Task: estimate the r2SCAN result for hexagonal Fe$_{3}$Ni (P6$_{3}$/mmc).
Answer: magnetisation μ_0M computed with the r²SCAN functional 2.31 T, self-consistent anisotropy field B$_{a}$ at the r2SCAN level 0.2 T, theoretical maximum BH product from self-consistent r2SCAN calculations 385 kJ/m³ and self-consistent magnetic hardness factor κ at the r2SCAN level 0.22

Task: estimate the r2SCAN+U result for orthorhombic TiIrF$_{5}$ (Amm2) (remark: the magnetic order is undecided).
Answer: net magnetic moment μ 0.02 Bohr magnetons per atom